DFT results

With PBE0-D3(BJ)//ωB97X-D3(BJ), we obtain for e + ReCl → Re+ + Cl- + e (ion-pair production, gas phase) (remark: not checked against measurements; includes a large, rough spin-orbit shift; a ground state's spin is unsure) a thermochemical onset at 0 K of 7.48 eV.
With binary-encounter-Bethe (BEB) theory on Hartree-Fock orbitals with an ωB97M-V threshold, we obtain for gaseous TeH(NEtMe) (name: (ethylmethylamido)hydridotellurium) (remark: not checked against measurements) an electron-impact TICS at 10 eV of 0.585 Å², an electron-impact TICS at 12 eV of 1.52 Å², an electron-impact TICS at 15 eV of 3.25 Å², an electron-impact TICS at 20 eV of 6.66 Å², an electron-impact TICS at 30 eV of 11.5 Å² and an electron-impact TICS at 50 eV of 15.1 Å².
Calculations on the asymmetric 22.6° grain boundary (13 -11 3)/(7 13 -9) (Σ13) in fluorite CoSi2 with DFT (r2SCAN) yield a V_exc per unit area of 0.08 Å, a nearest-neighbor Si-Si distance (shortest) of 2.36 Å, a minimum Si-Co distance of 2.14 Å and a nearest-neighbor Co-Co distance (shortest) of 2.57 Å.
Calculations on SiH4 adsorbed on H-terminated 4H-SiC(000-1), with one H on each top C atom (coverage 1.02 × 10¹⁴ cm⁻², molecular state) with rev-vdW-DF2//r2SCAN+rVV10 (remark: not checked against measurements) yield an electronic adsorption energy ΔE_ads, exothermic negative of -0.17 eV.
Calculations on substitutional Au on the Al site (AuAl) in alpha-Al2O3 in R-3c, #167 (energetically preferred configuration in each charge state) with DD-r2SCAN (remark: the supercell may bias an open shell's anisotropy; not checked against measurements) yield a dE_f/dε_∥ ((001) biaxial strain, tension positive, charge state -1, EF = E_VBM) of -492 meV/%, a minimum ∂E_form/∂ε over orientations, uniaxial tension along [100] with lateral relaxation, charge state -1, Fermi level at Ev of -207 meV/% and a maximum strain derivative of the defect formation energy over orientations, uniaxial tension along [100], charge state -1, Fermi level at the VBM of -142 meV/%.
With HSE06-D3//r2SCAN+rVV10, we obtain for WF6 on the unhydroxylated, clean rutile SnO2(110) slab (coverage 0.78 × 10¹⁴ cm⁻², molecular state) (remark: not checked against measurements; partly dissociated, with a bond stretched by over 18%; depends on the slab's thickness) an electronic adsorption energy ΔE_ads, exothermic negative of -1.55 eV.
With PBEsol on HSE06 geometries, we obtain for substitutional Tc on the Si site (TcSi) in alpha-quartz SiO2 (charge +2, spin 1/2, about C2 symmetry, nucleus: Tc with 4 O at 1.74 to 1.75 Å, part of the defect and with the most spin) (remark: not checked against measurements; the sign means little, as η is near 1) a quadrupole coupling eQVzz/h of ⁹⁹Tc of 15.0 MHz.
Calculations on an H atom (of a hydroxyl; nearest O at 0.974 and 2.45 Å; its O has In at 2.20 Å (which has 6 O), Zn at 2.23 Å (4 O), In at 2.33 Å (6 O)) at interstitial H (charge +1; as a hydroxyl; nearest metals In at 2.6 Å, Zn at 2.6 Å, In at 2.7 Å, In at 2.8 Å and Ga at 3.2 Å) in a-InGaZnO (In:Ga:Zn = 4:1:1) with DFT (r2SCAN) (remark: such values missed their lab check, which had only other elements; a learned potential made the glass) yield a ²H QCC (C_Q) of 0.280 MHz and a ηQ of 0.01.
With r2SCAN+rVV10, we obtain for an O atom (bonded to Ru, and to Si of the surface) of intact adsorbed RuO4 on amorphous Si3N4 with 4.3 NH2 and 4.3 NH per nm² (coverage 0.86 per nm²) (remark: one small patch, and a learned potential made the glass; the surface is metastable, as it has a lower form; a bond of the surface opens) an internuclear distance of the oxygen-ruthenium bond of 1.96 Å, an O(adsorbate)-Si(surface) bond distance of 1.66 Å and a z − z(top heavy atom of the adsorbate-free surface) of 0.0 Å.
With rev-vdW-DF2, we obtain for CH* on CN-precovered Ru(0001), 3.9 CN nm⁻² (1.02 nm² surface supercell) (remark: this method missed its lab check on clean surfaces) a formation energy relative to CH4(g) and H2(g) of 0.70 eV and a shift in adsorption energy vs. the clean surface (positive if weaker) of 0.27 eV.
With RPBE + dilute-defect thermodynamics with r2SCAN vibrations, we obtain for an Au-on-Al antisite (AuAl) in Al2Au in Fm-3m, #225 (remark: not checked against measurements) a log10 of the equilibrium defect concentration per lattice site at 400 °C in the stoichiometric crystal of -8.3, a lg cd at thermal equilibrium, 400 °C, +0.2 at.% Al off stoichiometry, cd per lattice site of -13.8 and a lg cd at thermal equilibrium, 400 °C, +0.2 at.% Au off stoichiometry, cd per lattice site of -2.7.
With HSE06-D3//r2SCAN+rVV10, we obtain for In(acac)3 adsorbed on fluorinated bixbyite In2O3(111), with 10.1 F per nm² (coverage 0.56 per nm², intact) (remark: not checked against measurements; partly dissociated, with a bond stretched by over 18%; one of several forms of this termination) an electronic adsorption energy ΔE_ads, exothermic negative of -2.36 eV.
With r2SCAN+rVV10//rev-vdW-DF2, we obtain for the reaction CH3O* → HCHO* + H* on Mo/Si-terminated tetragonal MoSi2(110) (remark: the same calculation in rev-vdW-DF2 missed its lab check) an Ea from the adsorbed reactant of 1.04 eV.
Calculations on the [NbOCl(OH)4]²⁻ anion in water (S = 0 state in a distorted octahedral environment) with ωB97M-V/SMD//B3LYP-D4 with no outer waters yield a Wiberg index for the niobium–chlorine bond of 0.20, a Wiberg bond order between Nb and the oxo ligand of 1.70, a minimum Nb–OH Wiberg bond order of 0.61 and a largest Wiberg index between niobium and any coordinated OH⁻ of 0.72.
With r2SCAN+rVV10, we obtain for polar orthorhombic (Pca21) ZrO2 with Al on 12.5% of the cation sites and Ta on 12.5% of the cation sites (stress-free, one quasi-random Zr24Al4Ta4O64 cell, uniform polarization reversal with the polar and spacer layers swapping roles) (remark: not checked against measurements) a polarization reversal barrier of 23.4 meV per formula unit, an energy of the polarization-reversed state with respect to the starting state, for a fixed dopant arrangement of 3.2 meV per formula unit and a spontaneous polarization Ps (half the switched charge along c) of 35.9 μC/cm².
With HSE06 on r2SCAN geometries, we obtain for an O atom (bonded to 2 In and 1 Ga; to 3 In and 1 Ga without the defect; 2.26 Å from the defect) at an O vacancy (charge 0; the missing O was bonded to 3 In and 1 Ga; nearest metals Ga at 1.5 Å, In at 1.8 Å, In at 2.4 Å, In at 3.3 Å and Ga at 3.3 Å) in a-InGaO (In:Ga = 3:1) (remark: such values missed their lab check; a learned potential made the glass) a NQCC C_Q for ¹⁷O of 4.99 MHz.
With r2SCAN+rVV10 on rev-vdW-DF2 geometries, we obtain for Ir adatom on a free-standing 1H-TaS2 monolayer containing a single top-layer S vacancy (remark: not checked against measurements; from below, a trap on the path costs more to leave; noisy, as this method makes the sheet falsely magnetic) a crossing barrier from the upper face to the lower face, with the landed adatom as initial state of 2.55 eV and a crossing barrier from the lower face to the upper face, with the landed adatom as initial state of 1.27 eV.
Calculations on a free-standing Hf0.5Zr0.5O2 slab (parent phase: tetragonal P42/nmc, orientation: (112), cation layers: 8) (indices in the a, b, c = 3.6, 3.6, 5.2 Å setting, Hf/Zr alternating plane by plane, after adsorption of 3 H2O per side per 37 Å² cell) with r2SCAN on r2SCAN+rVV10 geometries (remark: not checked against measurements; it may have no barrier to the lower form; some molecules are loosely bound and turn easily; sensitive to the arrangement of H; only metastable) yield a magnitude of the vacuum-level offset between the two faces of 0.01 eV.
Calculations on CO2 adsorbed on the nitrogen-terminated (10-11) face of epsilon-phase TaN with RPBE//rev-vdW-DF2 (remark: the same calculation in rev-vdW-DF2 missed its lab check on binding energies) yield a harmonic ΔG_ads at 200 °C, 10 Pa of -0.35 eV, a harmonic ΔG_ads at 300 °C, 10 Pa of -0.10 eV and a harmonic ΔG_ads at 400 °C, 10 Pa of 0.16 eV.
With rev-vdW-DF2//r2SCAN+rVV10, we obtain for the reaction [C4H9S]* + HfCl4 → Cl* + [C4H9S]HfCl3 at a full inhibitor layer of butanethiol (bound by BuSH → C4H9S* + ½ H2; 6.1 per nm²) on bare Cu(111) (1.48 nm² cell) (remark: not checked against measurements; from a constrained structure, not a true saddle) an ETS − E(separated reactants) of 3.55 eV and an activation barrier from the adsorbed state of 3.83 eV.
With HSE06 + Boltzmann transport with a constant mean free path, we obtain for CdPd5As in P4/mmm, #123 (geometry optimized at the r²SCAN level) (remark: the same calculation in r2SCAN missed its lab check) an apparent Hall density at T = 295 K based on the magnitude of the average RH of 2.43 ×10²² cm⁻³ and a Hall mobility at 295 K divided by the mean free path in nm of 1.62 cm² V⁻¹ s⁻¹.
Calculations on a Cu interstitial (Cu(i)) in monoclinic Ga2O3 (charge state +1, free-carrier scattering neglected, defect concentration 1×10²⁰ cm⁻³, lattice parameters b < c < a) with PBEsol (partly with r2SCAN force constants) + T-matrix and Boltzmann transport (remark: the same calculation in r2SCAN missed its lab check on dopants that give free carriers; the defect's scattering is probably a little low) yield a lattice thermal conductivity κ_lat in the [100] direction at 300 K of 10.8 W/(m K), a lattice thermal conductivity along the b axis at 300 K of 17.5 W/(m K) and a lattice thermal conductivity κL along c* at 300 K of 14.2 W/(m K).
With DLPNO-CCSD(T)/CBS//B3LYP-D4 plus ωB97M-V/SMD solvation, we obtain for the aqueous cleavage of the Si-Si bond of SiH3-SiH3 (a cluster model of silicon) by water (3 further explicit waters, in pure water, direct path with no adduct) (remark: this method missed its lab check) a ΔG‡ at 25 °C (maximum rise in G from the reactants or any prior minimum) of 149.2 kJ mol⁻¹ and a log10 of the reaction rate per bond in 1/s from the Eyring equation for pure water at 25 °C of -13.3.
With hybrid DFT (HSE06), we obtain for substitutional N on the O site (NO) in wurtzite ZnO in P63mc, #186 (spin magnetic moments of 2 and 1 μB in charge states +1 and 0, respectively) (remark: one charge is never the lowest (negative U); such energies were too low in their lab check) a vertical transition energy for radiative electron capture, initial charge state +1 of 1.37 eV and a vertical photoionization energy for hole emission from charge state +1 of 1.18 eV.